Ga2GeI8 in C2/m by r²SCAN => electronic dielectric permittivity ε$_{el}$ (r2SCAN meta-GGA) 4.61
HgZn$_3$Te$_4$ in #31 by r²SCAN => minimum swap energy ΔE$_{swap}$ over pairs of unlike atoms 0.08 eV
Mn$_2$Co$_3$Si in #65 by r²SCAN => density ρ 7.81 g/cc, E$_{compound}$ − E$_{competing}$ phases 58 meV per atom, atomisation energy per atom 4.55 eV/atom, D(E$_F$) 0.41 per eV per atom
ZrSnO$_4$ in #65, sodium at an interstitial site by a hydrogen-like model (on r²SCAN's band mass) (remark: a hydrogen-like estimate) => E$_C$ − E$_D$ 0.02 eV, depth of the deepest CTL from the closest band edge 0.02 eV
wurtzite-derived Mg$_2$PN$_3$, (010) surface plane by r²SCAN => E$_{surf}$ 1.64 J m⁻²
ZnTi$_4$N$_3$ in #194, chlorine at an interstitial site by r²SCAN (remark: with the framework broken) => binding energy of an extra chlorine atom to the host lattice 0.80 eV
Na$_2$SnO$_3$ in #15 by HSE => V/N 12.1 Å^3/atom
Ga$_2$Ti$_7$O$_6$ in #12 by r²SCAN => V/N 11.8 Å^3/atom
wurtzite BeSe by G0W0 from r²SCAN => calculated G0W0 band gap 4.84 eV; vs experimental value: BeSe (adamantine, F-43m): band gap = 4.3 eV (300 K)
Ti3GeN in Cmcm, (131) surface by r²SCAN+rVV10 => E$_{surf}$ 2.36 J m⁻²
Ta3B2 in P4/mbm, dilute Bi solute by r²SCAN => solution energy of Bi 4.73 eV, Bi solution enthalpy at saturation 4.73 eV, Bi-induced volume change per dopant atom 5.6 Å3
TiNbTc$_2$ in #225 by r²SCAN => average vacancy-set energy 2.83 eV
baddeleyite-type HfO$_2$ by r²SCAN => surface V_O formation energy 6.71 eV
AgCuS in #62 by r²SCAN => ΔH$_f$ -0.18 eV/atom
Hf$_6$Pb$_2$Si in #189 by r²SCAN => incompressibility 121 GPa
Cu16Hg7OsSi8Te24S8 in Cm by r²SCAN+rVV10 => incompressibility 61 GPa
B1 MgO, beryllium at an interstitial site by a hydrogen-like model (on r²SCAN's band mass) (remark: a hydrogen-like estimate) => E$_C$ − E$_D$ 0.05 eV, depth of the deepest CTL from the closest band edge 0.21 eV
Ti4AlC3 in P63/mmc, dilute Rh solute by GGA-PBEsol => solution energy of Rh on the Al site 0.22 eV, ΔH$_{sol}$(Rh on Al site) at saturation 2.04 eV, relaxation volume of Rh on the Al site -3.4 Å3
Bi3Nb12VO36 in P1 by r²SCAN (remark: the magnetic order is undecided) => site magnetic moment (max.) 1.50 Bohr magnetons, J$_s$ 0.03 T, energetic preference for ferromagnetism over the lowest-lying alternative ordering 0.0 meV per magnetic atom
GaSnO$_2$ in #166, (01$\bar{1}$8) surface plane by r²SCAN => work function Φ 3.71 eV
Ca$_5$Pd$_6$Ge$_6$ in #229 by r²SCAN => density ρ 6.26 g/cc, E$_{compound}$ − E$_{competing}$ phases -23 meV per atom, atomisation energy per atom 4.25 eV/atom, D(E$_F$) 0.30 per eV per atom
Zr$_2$ZnGa$_2$ in #127 by r²SCAN => shear elastic modulus 69 GPa, Young's modulus 174 GPa
TlCuHfS$_3$ in #63 by HSE => calculated smallest direct gap 1.80 eV, density ρ 6.90 g/cc, E$_{compound}$ − E$_{competing}$ phases -52 meV per atom
BaY$_2$NiO$_5$ in #71 by r²SCAN+U => site magnetic moment (max.) 1.61 Bohr magnetons, J$_s$ 0.00 T, energetic preference for ferromagnetism over the lowest-lying alternative ordering -57 meV per magnetic atom